DFT results

InMg2CuS4 (I-42m, #121) was studied in HSE, where its theoretical minimum direct energy gap equals 2.47 eV, its volumetric mass density equals 3.33 g cm⁻³ and its formation energy ΔEcp relative to the most competing phases equals 17 meV per atom.
CdAg2SiSe2S2 (C2, #5) was studied in HSE, where its theoretical minimum direct energy gap equals 1.90 eV and its theoretical band gap in the presence of spin-orbit coupling equals 1.75 eV.